First-principles data

Crystal, Space group, Case, Theory, V/N [Å³/atom]
C2H6Zn, P21/c, -, DFT-LDA, 8.3
HfTaNbWC4, No. 8, uniaxial [001] strain of -0.5%, r2SCAN meta-GGA, 11.2
AgCuAl2S4, No. 121, at a pressure of 20 GPa, HSE06 hybrid DFT, 16.7
VTi5C6, C2/m, -0.75% biaxial strain in the (100) plane, DFT (PBEsol), 9.6
NaBa2O6Cl, No. 225, -, MACE-MPA-0 (machine-learned potential), 15.5
TlCrF6, R-3, -, r2SCAN meta-GGA, 13.4
Cs3RbSe2, No. 115, -, DFT (PBEsol), 46.4
Sr2LuInTe4, No. 10, at a pressure of 1 GPa, PET-MAD-S 1.6 (machine-learned potential), 33.5